We ran DFT-HSE06 on Pd2CoNiSb8 (P-1) (-0.75% biaxial strain in the (001) plane) and found that its average DOS within approximately ±0.4 eV of the Fermi level is 0.319 states/eV per atom, its E(ε) − E(0) is 1.613 meV atom⁻¹ and its direction-averaged in-plane stress σ$_{ip}$ (positive for tension) is -1.631 GPa.
We ran DFT-PBEsol on FeCoNi$_{6}$B$_{4}$ (Amm2) and found that its average DOS within approximately ±0.4 eV of the Fermi level is 0.777 states/eV per atom, its spin polarisation of the electronic states near the Fermi level is -16.65 % and its maximum spin magnetic moment on a single atom is 1.659 μB.
We ran DFT-r2SCAN on TiMo3S2Te6 (P3m1) and found that its average DOS within approximately ±0.4 eV of the Fermi level is 0.263 states/eV per atom.
We ran vdW-DF3-opt2 on ZrNb2ReS8 (P3m1) and found that its average DOS within approximately ±0.4 eV of the Fermi level is 0.605 states/eV per atom.